When tetragonal lead titanium oxide is calculated with r²SCAN (remark: doubtful), the electron band mass is 0.86 m₀.
When rhombohedral ordered Sc0.8Ga0.2N (R-3m, No. 166) is calculated with LDA (remark: doubtful: the gap is so narrow that the bands may be inverted), the electron band mass is 0.29 m₀.
When PbTi2SiO8 (P3m1) (at 2 GPa) is calculated with GGA-PBEsol, the electron band mass is 0.81 m₀.
When trigonal Rb2PdC2 (P-3m1, No. 164) (using the K2PdC2 cell parameters) is calculated with LDA, the electron band mass is 0.43 m₀.